{"compound": "a free-standing (001) film of 2 cation layers cut from non-polar orthorhombic (Pbcn) ZrO2", "system": "indexed on a 5.0 × 5.6 × 5.2 Å cell, bare", "method": "r2SCAN+rVV10", "remark": "not checked against measurements; the Pbcn crystal isn't quite a minimum; the film left that phase as it relaxed, and what it became depends on the search", "effective co-ordination number of cation layer 1, counting inwards from each face and averaging the two": 4.9}